{"compound": "Al(CH₃)₃(ads) → Al(CH₃)₂(ads) + CH₃(ads) on mixed-terminated (Al/Sc) Al₃Sc(111)", "method": "harmonic transition-state theory on optB88-vdW//rev-vdW-DF2", "remark": "the same calculation in rev-vdW-DF2 missed its lab check on barriers", "log10 k_fwd (s⁻¹) at 200 °C": 9.4, "log10 k_fwd (s⁻¹) at 300 °C": 9.8, "log10 k_fwd (s⁻¹) at 400 °C": 10.1, "base-10 logarithm of the per-site reverse rate constant in s⁻¹ at 300 °C and unit coverages": 7.6, "log₁₀ of the surface reaction probability per collision from the gas phase at 300 °C": 0.0}
{"compound": "the reaction Mo(cyclo[CCHCHCHCHCH])(C6H6)* → Mo(C6H6)* + cyclo[CCHCHCHCHCH]* on Mo(321)", "method": "harmonic transition-state theory on r2SCAN+rVV10//rev-vdW-DF2", "remark": "the same calculation in rev-vdW-DF2 missed its lab check on barriers; the barrier may be too low, as DFT didn't follow the whole path; the barrier may be far too high, as the path may not begin at the reactant's lowest pose", "log10 k_fwd (s⁻¹) at 200 °C": 4.9, "log10 k_fwd (s⁻¹) at 300 °C": 6.4, "log10 k_fwd (s⁻¹) at 400 °C": 7.4, "base-10 logarithm of the per-site reverse rate constant in s⁻¹ at 300 °C and unit coverages": 4.3}
{"compound": "the reaction CO2* → CO* + O* on Rh(111) precovered with 6.0 CO per nm²", "system": "1.01 nm² cell", "method": "harmonic transition-state theory on RPBE//rev-vdW-DF2", "remark": "the reactant is unbound in this method, so this means little", "log10 k_fwd (s⁻¹) at 200 °C": -2.0, "log10 k_fwd (s⁻¹) at 300 °C": 0.3, "log10 k_fwd (s⁻¹) at 400 °C": 2.0}
{"compound": "reaction Ta(N(CH3)2)(NH3)* → Ta(HN(CH3)2)(NH2)* on N-terminated ε-TaN(10-11)", "method": "harmonic transition-state theory on RPBE//rev-vdW-DF2", "log10 k_fwd (s⁻¹) at 200 °C": 4.2, "log10 k_fwd (s⁻¹) at 300 °C": 5.6, "log10 k_fwd (s⁻¹) at 400 °C": 6.6, "log10 kr (s⁻¹) for the reverse reaction at 300 °C": 4.7}
{"compound": "the reaction HCOO* → CO2* + H* on Ir(111) precovered with 13.6 F per nm²", "system": "1.03 nm² cell", "method": "harmonic transition-state theory on RPBE//rev-vdW-DF2", "remark": "the barrier may be too high, as the path starts above the reactants' lowest state; the saddle is mainly another motion than the bond's breaking", "log10 k_fwd (s⁻¹) at 200 °C": -2.3, "log10 k_fwd (s⁻¹) at 300 °C": 0.6, "log10 k_fwd (s⁻¹) at 400 °C": 2.7, "base-10 logarithm of the per-site reverse rate constant in s⁻¹ at 300 °C and unit coverages": -1.7}
{"compound": "dissociation of adsorbed MoNF₅ into adsorbed MoNF₄ and F on Mo/N-terminated β-Mo₂N(001)", "method": "harmonic transition-state theory on optB88-vdW//rev-vdW-DF2", "remark": "the same calculation in rev-vdW-DF2 missed its lab check on barriers", "log10 k_fwd (s⁻¹) at 200 °C": 7.4, "log10 k_fwd (s⁻¹) at 300 °C": 8.4, "log10 k_fwd (s⁻¹) at 400 °C": 9.1, "base-10 logarithm of the per-site reverse rate constant in s⁻¹ at 300 °C and unit coverages": -3.9}
{"compound": "*C₂H₄ + *O → *CH₂CH + *OH on Ru(0001)", "method": "harmonic transition-state theory on rev-vdW-DF2", "remark": "this method missed its lab check on barriers", "log10 of the forward rate constant in site⁻¹ s⁻¹ at 200 °C and unit coverages": -0.7, "log10 of the forward rate constant in site⁻¹ s⁻¹ at 300 °C and unit coverages": 1.8, "log10 of the forward rate constant in site⁻¹ s⁻¹ at 400 °C and unit coverages": 3.5, "base-10 logarithm of the per-site reverse rate constant in s⁻¹ at 300 °C and unit coverages": 4.8}
{"compound": "reaction AlCpCl* → Al(Cp)* + Cl* on Al/Co-terminated CoAl(110)", "method": "harmonic transition-state theory on rev-vdW-DF2", "remark": "this method missed its lab check on barriers", "log10 k_fwd (s⁻¹) at 200 °C": 3.5, "log10 k_fwd (s⁻¹) at 300 °C": 5.0, "log10 k_fwd (s⁻¹) at 400 °C": 6.1, "base-10 logarithm of the per-site reverse rate constant in s⁻¹ at 300 °C and unit coverages": 7.1}
{"compound": "loss of one H atom from adsorbed C₂H₅ to the surface, forming C₂H₄* and H*, on Si-terminated CoSi₂(111)", "method": "harmonic transition-state theory on optB88-vdW//rev-vdW-DF2", "remark": "the same calculation in rev-vdW-DF2 missed its lab check on barriers; the barrier may be too low, as DFT didn't follow the whole path", "log10 k_fwd (s⁻¹) at 200 °C": -1.6, "log10 k_fwd (s⁻¹) at 300 °C": 0.8, "log10 k_fwd (s⁻¹) at 400 °C": 2.4, "base-10 logarithm of the per-site reverse rate constant in s⁻¹ at 300 °C and unit coverages": 6.7}
{"compound": "splitting of adsorbed CO into adsorbed carbon and adsorbed O on Si-terminated NiSi₂(111)", "method": "harmonic transition-state theory on RPBE//rev-vdW-DF2", "log10 k_fwd (s⁻¹) at 200 °C": -6.3, "log10 k_fwd (s⁻¹) at 300 °C": -3.1, "log10 k_fwd (s⁻¹) at 400 °C": -0.9, "base-10 logarithm of the per-site reverse rate constant in s⁻¹ at 300 °C and unit coverages": 3.6, "log₁₀ of the surface reaction probability per collision from the gas phase at 300 °C": -19.2}
{"compound": "cleavage of hydrogen from surface-bound CH₂CHCHCH, with CHCHCHCH and H both staying adsorbed, on θ-CuAl₂(001) terminated by aluminum", "method": "harmonic transition-state theory on RPBE//rev-vdW-DF2", "log10 k_fwd (s⁻¹) at 200 °C": 1.1, "log10 k_fwd (s⁻¹) at 300 °C": 3.3, "log10 k_fwd (s⁻¹) at 400 °C": 4.8, "base-10 logarithm of the per-site reverse rate constant in s⁻¹ at 300 °C and unit coverages": 7.8}
{"compound": "decomposition of surface-bound CH₂NH₂ to surface-bound CH₂ and NH₂ on silicon-terminated TaSi₂(101̄2)", "method": "harmonic transition-state theory on RPBE//rev-vdW-DF2", "log10 k_fwd (s⁻¹) at 200 °C": 2.3, "log10 k_fwd (s⁻¹) at 300 °C": 4.3, "log10 k_fwd (s⁻¹) at 400 °C": 5.8}